Calculated properties

the gas-phase dissociation SeH(NEt2)⁺ → SeH + NEt2⁺ (rearranged) by ωB97M-V//ωB97X-D3(BJ) (remark: not checked against measurements; the ion is at best metastable) -> dissociation energy at 0 K -0.45 eV
a-SiO$_2$ (4.1 OH/nm²), those unreacted O-H bonds that were held in place (4 per cell) around the step O-H* + Si(nPr)Cl3 → O-Si(nPr)Cl2* + HCl, computational cell 1.5 nm² in area by finite-field PBEsol (remark: not checked against measurements; one small patch, and a learned potential made the glass; the product may have lower forms; each bond is taken as a local mode) -> total integrated IR intensity of their stretching bands after the step (out-of-plane polarization) 32 km/mol
manganese incorporated on aluminum sites at the Σ9 symmetric tilt GB (plane (221), rotation axis [1$\bar{1}$0]) in CsCl-type RuAl, 1.25 at/nm² of solute by DFT (PBEsol) (remark: the solute's site lies off the boundary plane) -> m_Mn, magnetic moment of the Mn solute 2.73 μB
Si(001)-(2×1) slab with the remaining surface sites passivated by hydrogen, band of the Si-O stretch of OH bonded to Si (mixed with the bend of OH bonded to Si; motion of the slab's own bonds; the lower in wavenumber of 2 such; one mode per cell) at the reacting site after the step H2O(g) → OH* + H* (at the two atoms of one dimer (bare Si and bare Ge)), computational cell 2.4 nm² in area by DFT (PBEsol) (remark: not checked against measurements; the product may have lower forms; rough, from few k-points) -> in-plane IR intensity per cell (x + y) 1.1 km/mol